DFT results

| compound | space group | system | theory | ΔE_sub [eV] |
|---|---|---|---|---|
| Ca4AuBi3 | P4/mmm | Au-site Hg (HgAu), 1 out of 4 | r2SCAN+SOC | 0.30 |
| Mg2ZrTiN4 | P2/m | N-site P (PN) (next to 3 Mg, 1 Ti and 2 Zr), 1 out of 16 | BEEF-vdW | 3.07 |